Relaxed structures from a DFT study of Mo on N's site in free-standing monolayer h-BN

They can include metastable forms and reference structures, such as a clean host or a free molecule. Learned potentials proposed many of the starting structures, and made any amorphous part.

A slab (B81MoN80, charge +1, net moment 4 μB), relaxed in r2SCAN+rVV10:
162
Lattice="22.4948 0 0 -11.2474 19.4811 0 0 0 16" pbc="T T F"
B 12.492 0 6.845
B 14.987 -0.001 6.847
N 12.497 1.443 6.85
N 7.502 10.104 6.848
B 6.251 10.822 6.842
N 3.747 12.263 6.844
N 6.249 12.265 6.829
B 4.997 12.983 6.824
B 7.498 12.983 6.849
N 2.496 14.427 6.839
N 4.996 14.427 6.812
B 3.744 15.147 6.817
B 6.243 15.144 6.835
N 1.245 16.593 6.848
N 3.745 16.592 6.813
B 2.493 17.314 6.826
B 4.99 17.311 6.835
N 2.495 18.758 6.829
B 9.996 0.001 6.892
N 9.999 1.444 6.879
N 14.994 1.442 6.871
B 8.754 2.168 6.903
B 11.248 2.167 6.86
B 13.743 2.166 6.865
B 16.235 2.165 6.928
N 8.754 3.61 6.887
N 11.251 3.609 6.861
N 13.75 3.608 6.884
B 7.509 4.335 6.911
B 10.004 4.333 6.868
B 12.499 4.332 6.875
B 14.996 4.331 6.928
N 7.506 5.776 6.889
N 10.004 5.775 6.865
N 12.502 5.774 6.889
N 15.001 5.771 6.949
B 6.26 6.5 6.906
B 8.756 6.498 6.868
B 11.252 6.497 6.878
B 13.749 6.496 6.925
N 3.754 7.939 6.94
N 6.254 7.94 6.877
N 8.754 7.94 6.861
N 11.253 7.939 6.889
N 13.751 7.938 6.944
B 5.005 8.661 6.889
B 7.505 8.661 6.859
B 10.003 8.661 6.875
B 12.501 8.66 6.924
N 2.499 10.097 6.919
N 5.001 10.102 6.86
N 10.002 10.104 6.885
N 12.5 10.104 6.946
B 1.249 10.819 6.938
B 3.749 10.82 6.872
B 8.752 10.823 6.866
B 11.251 10.824 6.925
N 1.247 12.261 6.906
N 8.751 12.268 6.874
B -0.003 12.984 6.93
B 2.496 12.983 6.861
B 9.999 12.985 6.925
N -0.004 14.428 6.908
N 7.497 14.428 6.858
B 1.245 15.149 6.863
B 8.743 15.142 6.923
B -1.254 15.151 6.938
N -1.255 16.595 6.921
N 6.244 16.591 6.853
B -0.005 17.315 6.876
B 7.485 17.303 6.928
N -2.503 18.761 6.938
N -0.003 18.759 6.865
N 4.993 18.757 6.858
B 6.23 19.476 6.931
B 7.5 0.003 6.979
N 7.503 1.446 6.954
N 17.489 1.439 6.971
B 6.263 2.172 7.002
N 6.259 3.613 6.973
N 16.249 3.606 6.961
B 5.019 4.341 7.026
B 17.492 4.329 7.035
N 5.009 5.778 6.968
N 17.501 5.766 7.043
B 3.763 6.502 6.992
B 16.247 6.493 6.998
N 1.253 7.93 7.031
N 16.25 7.934 7.009
B -4.997 8.655 7.038
B 0.003 8.654 7.035
B 2.503 8.657 6.961
B 14.999 8.659 6.985
N -4.998 10.098 7.043
N -2.499 10.094 7.036
N 0 10.094 6.991
N 14.998 10.102 7.006
B -6.248 10.823 7.035
B -3.749 10.82 7.039
B -1.25 10.819 7.003
B 13.748 10.824 6.989
N -3.751 12.264 7.035
N -1.252 12.262 6.978
N 11.249 12.27 6.951
N 13.746 12.27 7.019
B -2.502 12.986 7.001
B 12.497 12.988 7.006
N -2.504 14.43 6.987
N 9.998 14.434 6.959
B 11.245 15.148 7.04
B -3.752 15.153 7.019
N -3.755 16.598 7.011
N 8.741 16.59 6.968
B -2.503 17.317 6.956
N -5.003 18.765 7.05
N 7.485 18.752 6.981
B 5.005 0.009 7.12
N 5.011 1.451 7.097
B 18.717 2.163 7.088
N 18.75 3.598 7.118
N -2.491 5.753 7.149
N 2.512 5.779 7.087
B -3.746 6.486 7.083
B -1.244 6.487 7.14
B 1.26 6.494 7.105
N -3.745 7.926 7.064
N -1.246 7.924 7.079
B -2.497 8.653 7.061
N -6.251 12.268 7.053
B -7.5 12.99 7.052
B -5.001 12.988 7.05
N -7.505 14.439 7.084
N -5.004 14.434 7.056
N 12.494 14.437 7.053
B -8.753 15.157 7.099
B -6.252 15.156 7.082
N -6.258 16.604 7.101
N 11.241 16.603 7.123
B -5.001 17.32 7.056
B 9.982 17.292 7.089
B 8.708 19.458 7.134
N 19.973 1.423 7.208
B 3.785 2.183 7.212
N 3.771 3.62 7.158
B 19.994 4.318 7.198
B 2.533 4.351 7.207
N 0.008 5.757 7.191
N -8.76 16.612 7.164
B -7.502 17.325 7.158
B 12.487 17.321 7.208
N 9.969 18.749 7.21
N -7.508 18.774 7.206
B 2.513 0.022 7.347
N -1.231 3.573 7.346
B 0.026 4.331 7.338
N 2.539 1.464 7.431
N 1.288 3.632 7.426
N -10.019 18.793 7.354
B 21.155 2.15 7.476
B 11.189 19.41 7.48
B 1.377 2.24 7.757
Mo -0.012 1.438 9.188

A slab (B81MoN80, charge +2, net moment 1 μB), relaxed in HSE06:
162
Lattice="22.4557 0 0 -11.2278 19.4472 0 0 0 16" pbc="T T F"
N -1.257 3.659 7.194
B 19.925 4.377 7.243
B 12.506 17.228 7.249
N -9.935 18.69 7.199
B -1.307 2.294 7.335
N -2.506 5.787 7.256
N 17.458 5.772 7.327
B -1.252 6.507 7.301
B 18.693 6.51 7.295
N -3.748 7.935 7.309
N -1.248 7.93 7.325
N 16.212 7.927 7.346
B -2.499 8.657 7.319
B 17.456 8.654 7.329
N -4.991 10.088 7.336
N -2.494 10.089 7.34
B -3.743 10.809 7.34
B 16.215 10.803 7.344
N -6.235 12.241 7.339
B -4.986 12.962 7.343
B 14.975 12.951 7.334
N -7.478 14.394 7.316
N -4.985 14.404 7.345
N 12.48 14.394 7.333
B -6.228 15.115 7.325
B 13.737 15.095 7.302
N -8.717 16.544 7.264
N -6.232 16.563 7.333
B -7.466 17.27 7.308
B -11.142 19.329 7.339
N 13.719 3.605 7.45
N 16.215 3.61 7.422
N 18.71 3.616 7.361
B 14.955 4.332 7.42
B 17.442 4.345 7.367
B 0.007 4.361 7.395
N 0 5.771 7.376
N 12.469 5.763 7.445
N 14.964 5.766 7.393
B 13.711 6.486 7.411
B 16.202 6.494 7.353
N 1.248 7.924 7.439
N 11.223 7.92 7.448
N 13.717 7.923 7.396
B 12.469 8.639 7.413
B 14.962 8.645 7.366
B 0.003 8.654 7.383
N 0.003 10.086 7.391
N 9.978 10.078 7.447
N 12.472 10.079 7.397
N 14.968 10.082 7.358
B -1.245 10.811 7.368
B 1.253 10.809 7.426
B 11.225 10.792 7.413
B 13.72 10.795 7.368
N -3.739 12.247 7.35
N -1.243 12.248 7.382
N 1.254 12.247 7.429
N 11.228 12.237 7.397
N 13.724 12.237 7.35
B 9.982 12.946 7.424
B 12.478 12.945 7.359
B -2.49 12.968 7.37
B 0.006 12.969 7.41
N -2.49 14.408 7.384
N 0.007 14.41 7.422
N 9.986 14.398 7.426
B -3.735 15.125 7.372
B -1.241 15.129 7.411
B 1.254 15.129 7.445
B 11.236 15.093 7.373
N -3.739 16.568 7.396
N -1.242 16.57 7.432
N 11.239 16.556 7.367
B -4.979 17.284 7.389
B -2.488 17.288 7.43
N -7.478 18.722 7.382
N -4.989 18.727 7.444
B -8.695 19.434 7.399
B 5.006 -0.001 7.462
B 7.492 0.002 7.476
B 9.983 0.003 7.475
B 12.475 0.005 7.475
B 14.967 0.008 7.485
B 17.456 0.009 7.505
N 4.972 1.436 7.54
N 7.477 1.441 7.515
N 9.977 1.443 7.493
N 12.475 1.445 7.476
N 14.974 1.448 7.473
N 17.474 1.453 7.502
N 19.993 1.458 7.522
B 6.235 2.161 7.544
B 8.73 2.162 7.512
B 11.223 2.165 7.484
B 13.715 2.169 7.465
B 16.202 2.177 7.462
B 18.676 2.201 7.482
N 8.725 3.6 7.524
N 11.223 3.603 7.484
B 7.481 4.321 7.547
B 9.974 4.322 7.501
B 12.466 4.326 7.459
N 2.483 5.749 7.537
N 7.477 5.758 7.541
N 9.974 5.76 7.495
B 1.254 6.497 7.457
B 3.741 6.48 7.542
B 6.235 6.479 7.546
B 8.728 6.48 7.511
B 11.22 6.481 7.462
N 3.738 7.916 7.512
N 6.233 7.917 7.524
N 8.728 7.918 7.495
B 2.5 8.648 7.471
B 4.99 8.64 7.51
B 7.483 8.638 7.501
B 9.976 8.637 7.463
N 2.498 10.084 7.458
N 4.99 10.08 7.491
N 7.484 10.079 7.484
B 3.747 10.805 7.472
B 6.239 10.798 7.484
B 8.731 10.794 7.461
N 3.748 12.246 7.467
N 6.241 12.242 7.477
N 8.734 12.239 7.452
B 2.501 12.967 7.451
B 4.995 12.962 7.474
B 7.488 12.954 7.467
N 2.504 14.41 7.456
N 5 14.409 7.479
N 7.493 14.405 7.475
B 3.748 15.127 7.472
B 6.243 15.118 7.487
B 8.739 15.104 7.465
N 1.256 16.572 7.457
N 3.755 16.573 7.48
N 6.253 16.572 7.501
N 8.748 16.568 7.505
B 9.997 17.234 7.486
B 0.005 17.29 7.452
B 2.499 17.291 7.472
B 4.993 17.288 7.494
B 7.488 17.273 7.507
N -2.494 18.729 7.461
N 0.004 18.731 7.468
N 2.503 18.734 7.479
N 5.003 18.737 7.5
N 7.501 18.736 7.503
N 10.012 18.746 7.525
B 8.713 19.436 7.472
N 2.453 1.419 7.614
B 3.737 2.158 7.593
N 1.208 3.576 7.612
N 3.721 3.589 7.621
N 6.225 3.597 7.571
B 2.489 4.318 7.591
B 4.987 4.32 7.589
N 4.98 5.754 7.57
B 1.23 2.151 7.742
Mo -0.593 1.1 8.806

A slab (B81MoN80, charge +2, net moment 5 μB), relaxed in HSE06:
162
Lattice="22.4557 0 0 -11.2278 19.4472 0 0 0 16" pbc="T T F"
B 7.493 0.002 0.041
B 9.983 0.002 0.025
B 12.473 0.002 0.033
N 7.485 1.443 0.041
N 9.98 1.442 0.022
N 12.475 1.442 0.027
B 8.739 2.165 0.027
B 11.228 2.164 0.02
B 13.717 2.165 0.034
N 8.734 3.603 0.024
N 11.228 3.603 0.015
N 13.722 3.603 0.026
B 7.495 4.327 0.036
B 9.984 4.325 0.016
B 12.472 4.325 0.015
B 14.961 4.327 0.034
N 7.487 5.763 0.033
N 9.981 5.763 0.014
N 12.475 5.763 0.01
N 14.969 5.763 0.023
B 6.248 6.488 0.045
B 8.738 6.485 0.021
B 11.228 6.484 0.009
B 13.718 6.485 0.011
B 16.208 6.488 0.029
N -3.744 7.922 0.042
N 6.24 7.923 0.04
N 8.734 7.923 0.022
N 11.228 7.923 0.01
N 13.722 7.923 0.006
N 16.216 7.923 0.017
B -2.501 8.649 0.046
B 4.997 8.647 0.048
B 7.49 8.644 0.03
B 9.982 8.642 0.016
B 12.474 8.642 0.007
B 14.966 8.644 0.007
B 17.459 8.647 0.022
N -4.992 10.083 0.014
N -2.496 10.082 0.032
N 0 10.081 0.049
N 4.992 10.083 0.046
N 7.486 10.083 0.034
N 9.981 10.083 0.021
N 12.475 10.083 0.01
N 14.969 10.083 0.006
B -3.745 10.805 0.019
B -1.249 10.806 0.036
B 1.249 10.806 0.048
B 3.746 10.805 0.049
B 6.24 10.802 0.042
B 8.734 10.799 0.031
B 11.228 10.798 0.019
B 13.721 10.799 0.009
B 16.215 10.802 0.008
N -6.239 12.244 0.011
N -3.744 12.244 0.017
N -1.248 12.243 0.03
N 1.248 12.243 0.044
N 3.744 12.244 0.05
N 6.239 12.244 0.049
N 8.734 12.243 0.042
N 11.228 12.242 0.031
N 13.722 12.243 0.018
B -4.991 12.962 0.015
B -2.496 12.964 0.022
B 0 12.965 0.036
B 2.496 12.964 0.047
B 9.98 12.953 0.046
B 12.475 12.953 0.033
B 14.97 12.957 0.019
N -7.487 14.404 0.036
N -4.992 14.405 0.022
N -2.497 14.406 0.023
N 0 14.405 0.035
N 2.496 14.406 0.049
B -6.236 15.118 0.036
B -3.742 15.124 0.024
B -1.247 15.125 0.028
B 1.247 15.125 0.041
N -3.745 16.568 0.031
N -1.248 16.567 0.028
N 1.248 16.567 0.041
B -4.985 17.284 0.047
B -2.493 17.287 0.028
B 0 17.287 0.032
B 2.493 17.287 0.049
N -2.496 18.729 0.029
N 0 18.729 0.029
N 2.496 18.729 0.047
B 5.006 0 0.096
B 14.963 0.002 0.061
B 17.45 0 0.118
N 4.99 1.442 0.107
N 14.971 1.443 0.055
N 17.466 1.442 0.121
B 6.253 2.167 0.065
B 16.203 2.167 0.075
N 3.744 3.602 0.145
N 6.239 3.603 0.061
N 16.217 3.603 0.063
N 18.712 3.602 0.145
B 5.009 4.332 0.086
B 17.447 4.332 0.083
N -2.496 5.761 0.113
N 0 5.76 0.144
N 2.497 5.762 0.121
N 4.993 5.763 0.07
N 17.463 5.763 0.058
B -1.255 6.496 0.107
B 1.255 6.496 0.113
B 3.756 6.492 0.081
B 18.7 6.492 0.067
N -1.249 7.92 0.071
N 1.249 7.92 0.079
N 3.745 7.922 0.063
B 0 8.649 0.065
B 2.501 8.649 0.064
N 2.496 10.082 0.053
B 4.991 12.962 0.052
B 7.485 12.957 0.052
N 4.992 14.405 0.061
N 7.487 14.404 0.07
N 9.981 14.403 0.073
N 12.475 14.403 0.059
B 3.742 15.123 0.057
B 6.236 15.118 0.073
B 8.731 15.109 0.087
B 11.228 15.104 0.088
B 13.725 15.109 0.062
N -8.734 16.565 0.105
N -6.241 16.567 0.056
N 3.745 16.568 0.062
N 6.241 16.567 0.091
N 8.734 16.565 0.128
N 11.228 16.564 0.147
B -7.477 17.273 0.095
B 4.985 17.283 0.078
B 7.477 17.273 0.122
N -7.487 18.728 0.132
N -4.992 18.729 0.059
N 4.992 18.729 0.085
B 3.776 2.174 0.16
B 18.68 2.174 0.168
B 2.523 4.344 0.167
B 19.933 4.344 0.164
B 0 4.354 0.219
B 9.975 17.251 0.172
B 12.48 17.251 0.161
N 7.487 18.728 0.154
B -8.704 19.431 0.211
B 8.705 19.431 0.225
N 2.491 1.435 0.254
N 19.965 1.435 0.262
N -1.24 3.601 0.259
N 1.241 3.601 0.259
N -9.976 18.733 0.254
N 9.977 18.733 0.263
B 1.344 2.216 0.36
B 21.112 2.217 0.363
B 11.229 19.334 0.362
Mo 0.002 1.441 2.258

A slab (B81MoN80, charge +1, net moment 2 μB), relaxed in HSE06:
162
Lattice="22.4557 0 0 -11.2278 19.4472 0 0 0 16" pbc="T T F"
B 7.491 0.001 7.021
B 9.983 0.001 7.012
B 12.476 0.001 7.032
N 9.979 1.441 7.018
N 12.473 1.441 7.011
N 14.966 1.442 7.034
B 8.734 2.163 7.047
B 11.225 2.163 7.013
B 13.716 2.164 7.007
B 16.203 2.166 7.038
N 11.224 3.603 7.017
N 13.718 3.603 6.988
N 16.212 3.605 7.001
B 12.47 4.325 7.001
B 14.961 4.327 6.984
B 17.451 4.332 7.028
N 12.471 5.764 7.008
N 14.966 5.765 6.978
N 17.461 5.767 7.012
B 11.224 6.485 7.047
B 13.717 6.486 6.993
B 16.21 6.488 6.988
N -3.744 7.925 7.046
N 13.719 7.925 7.004
N 16.215 7.926 6.989
B -4.994 8.646 7.009
B 12.472 8.644 7.041
B 14.966 8.646 6.995
N -4.99 10.084 7.004
N 14.968 10.085 7.001
B -6.239 10.803 6.996
B -3.741 10.803 7.026
B 13.721 10.803 7.031
N -6.237 12.244 6.991
N -3.74 12.243 7.01
N 13.721 12.246 7.039
B -7.484 12.96 7.007
B -4.988 12.962 6.989
B -2.492 12.963 7.032
N -7.484 14.403 7.001
N -4.988 14.404 6.976
N -2.492 14.404 7.013
B -8.729 15.115 7.045
B -6.234 15.121 6.977
B -3.739 15.123 6.986
B -1.244 15.124 7.037
N -8.729 16.56 7.036
N -6.236 16.565 6.976
N -3.74 16.566 6.982
N -1.244 16.565 7.021
B -7.477 17.28 7.011
B -4.984 17.285 6.985
B -2.491 17.286 6.999
B 0.003 17.286 7.041
N -4.987 18.728 7.014
N -2.493 18.727 7.004
N 0.002 18.727 7.024
B 5.003 0.001 7.069
B 14.968 0.002 7.083
N 4.99 1.441 7.137
N 7.484 1.442 7.055
N 17.455 1.444 7.103
B 6.243 2.163 7.118
B 18.679 2.177 7.146
N 8.73 3.602 7.075
N 18.703 3.609 7.101
B 7.486 4.323 7.135
B 9.978 4.324 7.053
N -2.501 5.768 7.138
N 9.977 5.763 7.074
B 8.732 6.483 7.129
B 18.705 6.491 7.058
N 11.225 7.925 7.067
B -2.495 8.643 7.092
B 9.978 8.644 7.12
N -2.493 10.081 7.071
N 9.979 10.085 7.146
N 12.473 10.086 7.059
B -1.245 10.802 7.106
B 11.226 10.803 7.114
N -1.245 12.242 7.08
N 11.227 12.246 7.141
B 0.003 12.963 7.108
B 12.475 12.961 7.094
N 0.004 14.404 7.083
N 12.474 14.407 7.11
B 1.251 15.125 7.111
N 1.252 16.566 7.084
B -9.968 17.263 7.124
B 2.497 17.287 7.107
N -9.957 18.713 7.141
N -7.478 18.726 7.067
N 2.498 18.728 7.071
B 17.46 0.006 7.185
N 6.235 3.601 7.171
B 19.939 4.341 7.182
N 7.483 5.762 7.165
B -1.251 6.483 7.213
B 6.239 6.482 7.224
N -1.247 7.917 7.169
N 6.237 7.921 7.233
N 8.731 7.923 7.152
B 0.001 8.641 7.207
B 7.485 8.643 7.2
N 0.002 10.079 7.169
N 2.496 10.079 7.238
N 7.486 10.084 7.218
B 1.249 10.802 7.192
B 3.744 10.803 7.241
B 6.239 10.803 7.242
B 8.733 10.803 7.197
N 1.25 12.242 7.163
N 3.745 12.244 7.227
N 8.735 12.246 7.229
B 2.498 12.964 7.187
B 4.992 12.965 7.244
B 9.982 12.962 7.21
N 2.5 14.406 7.165
N 4.995 14.408 7.244
B 3.745 15.126 7.195
B 11.231 15.119 7.21
N 3.749 16.569 7.17
B 4.991 17.288 7.204
N 4.995 18.73 7.156
B -8.702 19.441 7.187
N 19.929 1.455 7.303
B 3.755 2.16 7.266
N 3.741 3.595 7.342
B 4.994 4.321 7.261
N -0.002 5.75 7.338
N 4.989 5.758 7.276
B 1.249 6.48 7.337
B 3.743 6.478 7.313
N 1.247 7.915 7.277
N 3.741 7.916 7.287
B 2.496 8.64 7.27
B 4.991 8.641 7.258
N 4.991 10.081 7.252
N 6.241 12.246 7.254
B 7.488 12.964 7.26
N 7.491 14.411 7.293
N 9.984 14.409 7.26
B 6.241 15.126 7.277
B 8.738 15.124 7.314
N 6.246 16.573 7.282
N 11.232 16.573 7.265
B 7.486 17.287 7.337
N 7.494 18.736 7.311
B 19.943 0.017 7.393
N 2.502 1.429 7.357
N -1.269 3.618 7.369
B -0.005 4.324 7.447
B 2.499 4.313 7.429
N 2.491 5.749 7.374
N 8.744 16.577 7.387
B 9.991 17.277 7.415
B -11.151 19.386 7.448
B 21.109 2.216 7.558
N 1.24 3.574 7.577
N 10.003 18.76 7.55
B 1.291 2.131 7.678
Mo -0.202 1.238 9.024

A slab (B81MoN80, charge +1), relaxed in HSE06:
162
Lattice="22.4557 0 0 -11.2278 19.4472 0 0 0 16" pbc="T T F"
N 2.545 1.416 7.142
N 5.011 1.437 7.141
N 14.961 1.439 7.147
N 17.445 1.436 7.127
N 19.912 1.416 7.132
B 16.197 2.161 7.149
N 7.495 1.439 7.159
N 9.983 1.439 7.164
N 12.473 1.439 7.159
B 3.783 2.157 7.165
B 6.258 2.162 7.164
B 8.742 2.162 7.168
B 11.228 2.162 7.166
B 13.714 2.162 7.158
B 18.673 2.156 7.152
N 6.244 3.602 7.207
N 8.737 3.603 7.19
N 11.228 3.604 7.184
N 13.719 3.603 7.179
N 16.211 3.602 7.191
B 7.495 4.326 7.222
B 9.983 4.326 7.206
B 12.472 4.326 7.2
B 14.961 4.326 7.208
N 9.982 5.766 7.249
N 12.474 5.766 7.243
B -2.493 17.281 7.235
B 0 17.281 7.23
B 2.493 17.281 7.233
N -4.986 18.722 7.196
N -2.492 18.723 7.189
N 0 18.723 7.189
N 2.493 18.722 7.184
N 4.986 18.722 7.188
B -6.225 19.44 7.189
B -3.735 19.443 7.174
B -1.245 19.444 7.177
B 1.245 19.444 7.174
B 3.735 19.443 7.165
B 6.225 19.44 7.18
N 3.75 3.594 7.305
N 18.706 3.594 7.29
B 5.007 4.324 7.284
B 17.449 4.324 7.268
N 7.489 5.765 7.277
N 14.967 5.765 7.262
N 17.461 5.759 7.336
B 6.247 6.486 7.334
B 8.738 6.488 7.286
B 11.228 6.489 7.269
B 13.718 6.488 7.275
B 16.209 6.486 7.317
N 8.735 7.927 7.336
N 11.228 7.929 7.32
N 13.721 7.927 7.324
B 9.982 8.65 7.35
B 12.474 8.65 7.344
N -2.495 14.399 7.338
N 0 14.398 7.332
N 2.495 14.399 7.341
B -3.742 15.121 7.324
B -1.247 15.12 7.307
B 1.247 15.12 7.308
B 3.742 15.121 7.327
N -6.237 16.565 7.335
N -3.742 16.562 7.272
N -1.247 16.56 7.255
N 1.247 16.56 7.254
N 3.742 16.562 7.27
N 6.237 16.565 7.333
B -4.986 17.281 7.264
B 4.986 17.281 7.261
N -7.478 18.722 7.285
N 7.478 18.721 7.278
B -8.712 19.433 7.339
B 8.712 19.433 7.332
N 4.995 5.759 7.354
B 3.755 6.481 7.423
B 18.701 6.481 7.408
N -3.746 7.916 7.424
N 3.746 7.916 7.438
N 6.241 7.923 7.375
N 16.215 7.923 7.358
B 4.996 8.643 7.412
B 7.49 8.648 7.371
B 14.966 8.648 7.357
B 17.46 8.643 7.396
N -4.993 10.082 7.408
N -2.496 10.075 7.439
N 2.496 10.075 7.449
N 4.993 10.082 7.422
N 7.488 10.088 7.403
N 9.982 10.091 7.395
N 12.474 10.091 7.39
N 14.968 10.088 7.39
B -6.241 10.807 7.402
B -3.745 10.801 7.416
B -1.248 10.798 7.435
B 1.248 10.798 7.439
B 3.745 10.801 7.427
B 6.241 10.807 7.416
B 8.735 10.811 7.413
B 11.228 10.812 7.413
B 13.72 10.811 7.404
N -6.241 12.248 7.408
N -3.744 12.24 7.398
N -1.248 12.236 7.401
N 1.248 12.236 7.404
N 3.744 12.24 7.407
N 6.241 12.248 7.419
N 8.736 12.253 7.441
N 13.72 12.253 7.434
B -7.488 12.971 7.423
B -4.991 12.963 7.391
B -2.495 12.959 7.379
B 0 12.958 7.38
B 2.495 12.959 7.385
B 4.991 12.963 7.4
B 7.488 12.971 7.431
N -7.49 14.415 7.423
N -4.991 14.404 7.365
N 4.991 14.404 7.37
N 7.49 14.415 7.428
B -6.237 15.124 7.376
B 6.237 15.124 7.379
B -7.48 17.281 7.364
B 7.48 17.281 7.361
B 1.385 2.117 7.476
B 21.071 2.117 7.47
N -1.249 3.57 7.54
N 1.248 3.57 7.545
B 0 4.321 7.497
B 2.528 4.32 7.465
B 19.927 4.32 7.454
N -2.5 5.747 7.473
N 0 5.745 7.523
N 2.5 5.747 7.484
B -1.254 6.477 7.502
B 1.253 6.477 7.508
N -1.249 7.909 7.491
N 1.249 7.909 7.496
B -2.499 8.638 7.454
B 0 8.636 7.485
B 2.499 8.638 7.464
N 0 10.072 7.458
N 11.228 12.255 7.453
B 9.982 12.975 7.463
B 12.474 12.975 7.46
N 9.983 14.421 7.493
N 12.473 14.421 7.491
B -8.736 15.138 7.459
B 8.736 15.138 7.461
B 11.228 15.141 7.518
N -8.74 16.588 7.457
N 8.739 16.588 7.457
B -9.984 17.313 7.534
B 9.984 17.313 7.533
N 11.228 16.594 7.565
N -9.985 18.779 7.585
N 9.985 18.779 7.582
B -0.001 0.066 7.779
Mo -0.003 2.125 8.873

A slab (B81MoN80, charge +1, net moment 4 μB), relaxed in HSE06:
162
Lattice="22.4557 0 0 -11.2278 19.4472 0 0 0 16" pbc="T T F"
B 12.47 0 6.831
B 14.961 -0.001 6.846
N 12.475 1.441 6.832
B 11.228 2.163 6.837
B 13.719 2.162 6.848
N 11.232 3.603 6.837
B 9.986 4.325 6.841
B 12.478 4.324 6.85
N 9.986 5.765 6.839
B 8.74 6.487 6.842
B 11.233 6.485 6.85
N 8.738 7.926 6.836
B 7.491 8.646 6.836
B 9.986 8.646 6.848
N 4.992 10.084 6.844
N 7.489 10.086 6.83
B 6.24 10.803 6.83
B 8.736 10.805 6.846
N 3.74 12.241 6.837
N 6.238 12.244 6.825
B 2.491 12.961 6.849
B 4.987 12.96 6.824
B 7.484 12.96 6.844
N 2.491 14.402 6.834
N 4.987 14.402 6.822
B 1.242 15.122 6.849
B 3.737 15.121 6.823
B 6.232 15.118 6.844
N 1.242 16.564 6.838
N 3.738 16.563 6.824
B 2.488 17.284 6.826
B 4.981 17.281 6.846
N -0.004 18.726 6.845
N 2.491 18.725 6.827
B 7.486 0.004 6.945
B 9.978 0.001 6.866
N 7.489 1.444 6.923
N 9.981 1.442 6.853
N 14.968 1.44 6.861
B 8.738 2.164 6.875
B 16.207 2.161 6.915
N 6.248 3.607 6.942
N 8.739 3.604 6.859
N 13.726 3.602 6.862
N 16.221 3.599 6.939
B 7.496 4.328 6.883
B 14.97 4.323 6.904
N 5 5.768 6.939
N 7.492 5.766 6.862
N 12.48 5.764 6.861
N 14.975 5.761 6.92
B 6.248 6.489 6.88
B 13.726 6.484 6.894
N 3.747 7.925 6.915
N 6.243 7.926 6.853
N 11.233 7.926 6.859
N 13.727 7.924 6.909
B 2.498 8.642 6.936
B 4.996 8.646 6.867
B 12.479 8.645 6.89
B 14.973 8.644 6.944
N 2.494 10.079 6.897
N 9.984 10.087 6.858
N 12.478 10.087 6.908
B 1.246 10.8 6.912
B 3.742 10.801 6.856
B 11.231 10.805 6.893
B 13.724 10.806 6.944
N -1.251 12.24 6.938
N 1.244 12.24 6.883
N 8.735 12.247 6.858
N 11.229 12.249 6.92
B -0.004 12.961 6.9
B 9.981 12.963 6.903
N -2.501 14.405 6.941
N -0.005 14.402 6.881
N 7.483 14.403 6.859
N 9.98 14.409 6.941
B -1.252 15.124 6.903
B 8.728 15.116 6.916
N -1.253 16.566 6.89
N 6.232 16.562 6.863
B -2.499 17.287 6.92
B -0.005 17.285 6.855
B 7.472 17.273 6.931
N -2.499 18.729 6.906
N 4.984 18.724 6.864
B 6.219 19.442 6.931
N 17.458 1.436 6.961
B 6.252 2.168 6.971
B 5.01 4.333 6.995
B 17.463 4.32 7.01
N 17.471 5.755 7.013
B 3.756 6.491 6.964
B 16.219 6.481 6.966
N -3.738 7.912 7.027
N -1.244 7.909 7.049
N 1.25 7.915 7.004
N 16.221 7.92 6.971
B -4.988 8.639 6.996
B -2.493 8.637 7.024
B 0.002 8.638 7.005
N -4.989 10.08 6.991
N -2.495 10.076 6.994
N -0.001 10.076 6.959
N 14.972 10.084 6.958
B -6.237 10.804 6.98
B -3.743 10.801 6.988
B -1.249 10.8 6.964
N -6.241 12.247 6.992
N -3.746 12.243 6.979
N 13.722 12.249 6.972
B -7.487 12.969 6.998
B -4.993 12.966 6.99
B -2.498 12.963 6.953
B 12.475 12.966 6.967
N -7.493 14.415 7.031
N -4.997 14.409 6.998
N 12.472 14.413 7.017
B -6.242 15.131 7.028
B -3.747 15.127 6.969
B 11.225 15.123 7.014
N -3.75 16.569 6.967
N 8.725 16.562 6.963
B -4.993 17.291 7.013
N -4.996 18.733 7.013
N 7.471 18.719 6.983
B 4.995 0.009 7.085
N 5.002 1.448 7.065
B 18.686 2.159 7.071
N 3.764 3.613 7.126
N 18.718 3.591 7.093
N -2.486 5.742 7.121
N 2.508 5.768 7.058
B -3.739 6.474 7.052
B -1.242 6.474 7.112
B 1.258 6.482 7.078
B -8.738 15.133 7.056
N -8.746 16.584 7.126
N -6.248 16.576 7.055
N 11.221 16.575 7.099
B -7.49 17.295 7.118
B 9.965 17.264 7.076
B 8.694 19.424 7.13
N 19.939 1.421 7.198
B 3.778 2.179 7.18
B 2.529 4.343 7.177
B 19.961 4.309 7.173
N 0.008 5.745 7.167
B 12.464 17.293 7.179
N -7.496 18.742 7.172
N 9.953 18.717 7.203
B 2.507 0.022 7.319
N -1.228 3.564 7.326
B 0.026 4.322 7.314
N -10.004 18.762 7.333
N 2.534 1.462 7.403
N 1.286 3.625 7.399
B 21.123 2.144 7.451
B 11.17 19.382 7.459
B 1.375 2.236 7.726
Mo 0.005 1.447 9.178
